Simulation summary

[r2SCAN+rVV10] rock-salt (B1) MgO in which 2 Mg are replaced by Hf and 2 Mg are removed, per 16 formula units, lowest-energy config. found, stress = 0, SG C2/m (remark: not checked against measurements): O weight at the valence band maximum (VBM) = 0.96, CBM Hf fraction = 0.77, CBM O fraction = 0.21
[r2SCAN+rVV10] rock-salt (B1) MgO in which 2 Mg are replaced by Ti and 2 Mg are removed, per 16 formula units, lowest-energy config. found, stress = 0, SG C2/m (remark: not checked against measurements): O weight at the valence band maximum (VBM) = 0.96, CBM Ti fraction = 0.89, CBM O fraction = 0.10
[r2SCAN+rVV10] TiO2 (anatase, 16 f.u.) with Ti partially replaced by 1 Al and 1 V, most stable configuration found, stress-free, Pm symmetry (remark: not checked against measurements): O weight at the valence band maximum (VBM) = 0.96, CBM V fraction = 0.73, CBM O fraction = 0.15, CBM Ti fraction = 0.12
[r2SCAN+rVV10] rock-salt BaO with 1 Mg for Ba in 16 formula units, stress-free, space group R3m (remark: not checked against measurements): O weight at the valence band maximum (VBM) = 0.85, Ba weight at the valence band maximum (VBM) = 0.14, CBM Ba fraction = 0.87, CBM O fraction = 0.12
[r2SCAN+rVV10] rutile TiO2 with 2 Zn for Ti and 4 Ta for Ti in 12 formula units, lowest arrangement found, stress-free, space group Cmmm (remark: not checked against measurements): O weight at the valence band maximum (VBM) = 0.99, CBM Ti fraction = 0.76, CBM Ta fraction = 0.19, CBM O fraction = 0.05
[r2SCAN+rVV10] perovskite BaTiO3 with 1 La for Ba and 1 N for O in 8 formula units, lowest arrangement found, stress-free, space group Cm (remark: not checked against measurements): O weight at the valence band maximum (VBM) = 0.47, N weight at the valence band maximum (VBM) = 0.39, Ti weight at the valence band maximum (VBM) = 0.10, CBM Ti fraction = 0.92, CBM O fraction = 0.06
[r2SCAN+rVV10] Ruddlesden-Popper-type Sr5Zr4O13, stress-free, space group Cmc21 (remark: not checked against measurements): O weight at the valence band maximum (VBM) = 0.95, CBM Zr fraction = 0.84, CBM Sr fraction = 0.11, CBM O fraction = 0.06
[r2SCAN+rVV10] perovskite BaTiO3 with 2 substitutional In_Ti and 1 V_O in 8 formula units, space group P1, fully optimized lattice, most stable atomic arrangement found (remark: not checked against measurements): O weight at the valence band maximum (VBM) = 0.99, CBM Ti fraction = 0.70, CBM O fraction = 0.22, CBM Ba fraction = 0.05
[r2SCAN+rVV10] vanadium-doped TiO2 (anatase) with titanium vacancies (Ti sites per 12 f.u.: 4 substituted, 1 empty), space group P1, fully optimized lattice, most stable atomic arrangement found (remark: not checked against measurements): O weight at the valence band maximum (VBM) = 0.97, CBM V fraction = 0.62, CBM Ti fraction = 0.23, CBM O fraction = 0.16
[r2SCAN+rVV10] rutile-based superlattice of TiO2 and GeO2 layered parallel to the (101) plane, alternating 2 and 2 cation layers, stress-free, space group P21/c (remark: not checked against measurements): O weight at the valence band maximum (VBM) = 1, CBM Ti fraction = 0.86, CBM O fraction = 0.10